{"formula": "bulk Janus 3R-molybdenum sulfide selenide", "case": "substitutional N impurity at the Se site, Δμ at the growth limit of lowest defect ΔH_f", "xc": "r2SCAN+rVV10 with HSE06 band edges", "formation energy (charge 0, Fermi level at VBM) [eV]": 1.48, "formation energy (charge -1, Fermi level at VBM) [eV]": 1.55}
{"formula": "BiSb3Se6", "sg": "P21/m, #11", "case": "Sb interstitial, Δμ at the growth limit of lowest defect ΔH_f", "xc": "r2SCAN+rVV10 with HSE06 band edges", "remark": "further charges may be stable", "defect formation energy at mid-gap [eV]": 0.94}